DFT results

Crystal & Symmetry & Functional & Result & experimental value \\
\hline
NaF & Pm-3m & r2SCAN0 & calculated direct band gap 10.23 eV; density 3.27 g cm⁻³; E_hull (compound itself excluded from the hull) 147 meV per atom & NaF (Fm-3m): density 2.79 g/cm³ (293 K); NaF (NaCl structure, Fm-3m): band gap 11.6 eV \\
BaB2O3F2 & P31m, trigonal & DFT (PBE) & V/N 11.3 Å^3/atom & - \\
Fe3Al2Si4 & Cmcm, orthorhombic & DFT (PBE) & calculated band gap 0.00 eV & - \\
LiHoO2 & I41/amd & optB86b-vdW & V/N 12.5 Å^3/atom & - \\